DFT results

Mo(110) (clean surface), reaction Ru(EtCp)2 → C14H17Ru* + H* (by C-H scission; Ru(EtCp)2 = bis(ethylcyclopentadienyl)ruthenium) at a full inhibitor layer of bis(dimethylamino)dimethylsilane (bound by SiMe2(NMe2)2 → SiC6H17N2* + ½ H2; 2.0 per nm²), 1.54 nm² of surface per supercell / rev-vdW-DF2//r²SCAN+rVV10 (remark: not checked against measurements; an unconfirmed saddle; the inhibitors move aside, over an unknown barrier) / TS energy relative to separated reactants 0.47 eV / transition-state energy relative to the adsorbed state 1.15 eV / transition-state energy difference between the inhibited and uninhibited surfaces (inhibited − uninhibited, each at its best site) 3.17 eV
amorphous SiOCN with 11 at.% H (Si$_{40}$O$_{40}$N$_{18}$C$_{10}$H$_{14}$ model), reaction Si-C + NH3 → Si-NH2 + H-C of one molecule with one Si-C bond, lowest value found among bonds of this type / rev-vdW-DF2 on r²SCAN+rVV10 geometries (remark: barely checked against measurements; the glass is a bond-switching model; probably about 0.2 eV too low, to judge by coupled cluster on molecules) / E$_{TS}$ (vs. free gas + empty glass) 0.50 eV
amorphous SiO$_2$ with a methylated surface, used as a model of SiOCH, having 2.8 Si-CH$_3$ and 1.4 OH per square nanometer, reaction Mo(C6H6)2 → Mo(C6H6)* + C6H6, 1.45 nm² of surface per supercell / r²SCAN+rVV10 (remark: this method missed its lab check on barriers; a lower path may exist; a structure isn't fully relaxed; from a constrained structure, not a true saddle; one patch of a glass that a learned potential made; the slab may have a lower form) / TS energy relative to separated reactants 0.72 eV
beta-Si$_3$N$_4$ (0001) with 6.0 OH and 6.0 NH groups per nm², reaction O-H* + Ru(tmm)(CO)3 → O-Ru(CO)3(tmm·H)* (Ru(tmm)(CO)3 = tricarbonyl(trimethylenemethane)ruthenium) at a full inhibitor layer of (dimethylamino)trimethylsilane (bound by SiMe3(NMe2) + H* → SiC3H9* + C2H7N; 2.0 per nm²), less one molecule per cell,, 1.50 nm² of surface per supercell / ωB97M-V//r²SCAN+rVV10 (remark: not checked against measurements; the slab has a lower form) / TS energy relative to separated reactants 0.72 eV / transition-state energy relative to the adsorbed state 1.49 eV / transition-state energy difference between the inhibited and uninhibited surfaces (inhibited − uninhibited, each at its best site) -0.11 eV / ΔE$_{rxn}$ (separated reactants → adsorbed products) -0.68 eV
bare W(110), reaction [C4H7O]* + Hf(NEtMe)4 → NEtMe* + [C4H7O]Hf(NEtMe)3* (Hf(NEtMe)4 = tetrakis(ethylmethylamido)hafnium) at a full inhibitor layer of butanal (bound by butanal → C4H7O* + ½ H2; 4.0 per nm²), 1.48 nm² cell / optB88-vdW//r²SCAN+rVV10 (remark: not checked against measurements; the top may be a constrained point on the way into the layer) / TS energy relative to separated reactants 3.17 eV
Cu(111) (clean surface), reaction [C4H9O3P]H* + Hf(OtBu)4 → [C4H9O3P]Hf(OtBu)3* + tBuOH (Hf(OtBu)4 = tetrakis(tert-butoxo)hafnium) at a full inhibitor layer of butylphosphonic acid (bound by BuPO3H2 → PC4H10O3* + ½ H2; 5.4 per nm²), less one molecule per cell,, 1.48 nm² of surface per supercell / rev-vdW-DF2//r²SCAN+rVV10 (remark: not checked against measurements; a higher saddle may lie on the way; an unconfirmed saddle; the reference layer relaxed to a lower form) / TS energy relative to separated reactants 2.53 eV / transition-state energy relative to the adsorbed state 3.19 eV
clean (100) surface of TiN, reaction Ru(EtCp)(dmpd) → Ru(dmpd)* + EtCp* (Ru(EtCp)(dmpd) = (2,4-dimethylpentadienyl)(ethylcyclopentadienyl)ruthenium) at a full inhibitor layer of ethanol (bound by EtOH → C2H5O* + ½ H2; 6.7 per nm²), 1.78 nm² of surface per supercell / r²SCAN+rVV10 (remark: not checked against measurements; a surface atom is drawn up, over an unknown barrier; from a constrained structure, not a true saddle) / TS energy relative to separated reactants 5.80 eV / transition-state energy relative to the adsorbed state 6.34 eV / transition-state energy difference between the inhibited and uninhibited surfaces (inhibited − uninhibited, each at its best site) 5.53 eV
H-free amorphous silicon oxycarbide with 9 at.% C (Si$_{42}$C$_{10}$O$_{64}$ model), reaction Si-O + H2 → Si-H + H-O of one molecule with one Si-O bond, single typical site: bond length 1.61 Å, Si under attack with 4 O neighbors, departing O with 2 Si neighbors and a bond angle of 121° / r²SCAN+rVV10 (remark: barely checked against measurements; the glass is a bond-switching model; probably about 0.2 eV too low, to judge by coupled cluster on molecules; the attacked bond doesn't fully break) / E$_{TS}$ (vs. free gas + empty glass) 2.23 eV / reaction barrier measured from the molecule's most stable state beside the bond 2.36 eV
non-crystalline Si$_4$O$_5$N$_2$, reaction Si-O + HF → Si-F + H-O of one molecule with one Si-O bond, at one Si–O–Si linkage of 125°, 1.64 Å breaking bond selected for a low-energy saddle point, target Si bonded to 3 O and 1 N, leaving O to 2 Si / r²SCAN+rVV10 (remark: barely checked against measurements; a learned potential made the glass; probably about 0.2 eV too low, to judge by coupled cluster on molecules; the attacked bond doesn't fully break) / E$_{TS}$ (vs. free gas + empty glass) 0.22 eV / reaction barrier measured from the molecule's most stable state beside the bond 0.56 eV
Ru(0001) (clean surface), reaction Ru(EtCp)(dmpd) → C14H19Ru* + H* (by C-H scission; Ru(EtCp)(dmpd) = (2,4-dimethylpentadienyl)(ethylcyclopentadienyl)ruthenium) at a full inhibitor layer of trimethoxy(propyl)silane (bound by Si(nPr)(OMe)3 → SiC6H15O3* + ½ H2; 1.9 per nm²), less one molecule per cell,, 1.57 nm² of surface per supercell / rev-vdW-DF2//r²SCAN+rVV10 (remark: not checked against measurements) / TS energy relative to separated reactants -0.69 eV / transition-state energy relative to the adsorbed state 0.24 eV / transition-state energy difference between the inhibited and uninhibited surfaces (inhibited − uninhibited, each at its best site) 0.47 eV / ΔE$_{rxn}$ (separated reactants → adsorbed products) -1.31 eV
a-WO$_3$ with 4.1 OH/nm² (W native oxide model), reaction O-[C3H9Si]* + MoO2Cl2 → O-MoOCl2(O[C3H9Si])* at a full inhibitor layer of (dimethylamino)trimethylsilane (bound by SiMe3(NMe2) + H* → SiC3H9* + C2H7N; 2.7 per nm²), less one molecule per cell,, 1.46 nm² of surface per supercell / r²SCAN+rVV10 (remark: not checked against measurements; one patch of a glass that a learned potential made) / TS energy relative to separated reactants 0.70 eV / transition-state energy relative to the adsorbed state 1.45 eV / ΔE$_{rxn}$ (separated reactants → adsorbed products) -0.81 eV
hydroxylated monoclinic ZrO2(-111), with 4.5 bridging OH per nm², reaction [C5H13O2Si]* + Ru(tmm)(CO)3 → [C5H13O2Si]Ru(tmm)(CO)2* + CO (Ru(tmm)(CO)3 = tricarbonyl(trimethylenemethane)ruthenium) at a full inhibitor layer of trimethoxy(propyl)silane (bound by Si(nPr)(OMe)3 + H* → SiC5H13O2* + CH4O; 2.3 per nm²), less one molecule per cell,, 1.33 nm² cell / HSE06-D3(BJ)//r²SCAN+rVV10 (remark: not checked against measurements; from a constrained structure, not a true saddle) / TS energy relative to separated reactants 2.59 eV / transition-state energy relative to the adsorbed state 3.75 eV